Calculations on MgHg2CdTe4 (space group I-42m) with a calculation of effective masses (r²SCAN on HSE06's structure, without spin-orbit coupling) yield an energy separation to the next band at the valence band maximum of 0.00 eV.

With perturbation theory (r²SCAN), we obtain for InSbSe (space group Pm) an electronic dielectric constant supplied to AMSET of 7.8.

Calculations on orthorhombic Ca2Si (space group Pnma) with QSGW with the vertex yield a QP energy gap at the vertex-corrected QSGW level of 0.65 eV and a minimum vertical gap E_g,dir at the vertex-corrected QSGW level of 0.65 eV. Measurements on it find a band gap of 0.9 eV (298 K, from conductivity slope or optical absorption edge, not stated which).

With DFT (r2SCAN), we obtain for MnGaAl2 (space group I4/mmm) a crystallographic density D_x of 5.07 g/cc, an E_hull (compound itself excluded from the hull) of 23 meV per atom, a cohesive energy (E_coh) of 3.49 eV/atom and a N(E_F) of 0.33 per eV per atom.

With DFT (r2SCAN), we obtain for Zr4Cu3 (space group I4/mmm) an elastic shear modulus of 47 GPa and a Young's modulus of 123 GPa.

Calculations on SrBi2O6 (space group P-31m) with hybrid DFT (HSE06) yield a κ_L along the highest-κ_L direction (BTE, HSE06, 300 K) of 7.65 W/(m·K).

With a fit to the RPA's screening (on r²SCAN's bands), we obtain for NaInTe2 (space group I-42d) a screening wavenumber of 1.06 Å⁻¹.

With r²SCAN's bands fitted to HSE06's (with spin-orbit coupling), we obtain for In2MoO6 (space group P4_2/mnm) a SOC-included HSE06 gap of the input bands of 2.40 eV.

Calculations on CsCl-type RhZn with DFT (r2SCAN) yield a plasma energy ħω_p (r2SCAN) of 7.30 eV, a r2SCAN resistivity of a square wire of width 8 nm at 300 K of 15.2 μΩ cm, a phonon-limited electrical resistivity at 77 K from the Ziman formula of 0.84 μΩ cm, a r2SCAN Drude scattering time τ at 300 K of 19.6 fs, a phonon-limited temperature coefficient of resistivity α (r2SCAN, 300 K) of 0.354 % per K and a resistivity ratio of the least conductive to the most conductive direction at the r2SCAN level of 1.00.

With DFT (r2SCAN), we obtain for CuScSe2 (space group C2/m) a heat of formation of -1.29 eV/atom.

With r²SCAN+rVV10, we obtain for Hf2(CN2)N2 (space group P-3m1) an elastic shear modulus of 26 GPa and a Young's modulus of 75 GPa.

Calculations on Zr3In (space group Pm-3m) with DFT (r2SCAN) yield a median-to-maximum ratio of the plasma frequencies along the three principal axes of 1, a solar-weighted absorptance of a planar surface of 38 %, a visible light transmittance of a film 10 nm thick of 21 %, a −ε′/ε″ (633 nm) of 0.07, a reflectance R at λ = 633 nm of 56 % and a reflectance difference between polarizations at 633 nm of 0 points.

With r²SCAN+rVV10, we obtain for SrPd2Sn4 (space group Cmcm) a V/N of 23.3 Å^3/atom.

Calculations on BaPtBi (space group P-6m2) with r²SCAN+rVV10 yield a V/N of 30.7 Å^3/atom.

With DFT (r2SCAN), we obtain for Ba2Sn (space group Pnma) a V/N of 44.4 Å^3/atom.

With DFT (r2SCAN), we obtain for the (001) surface of Sr2MnZn2As2O2 (space group I4/mmm) a surface energy σ of 0.88 J/m².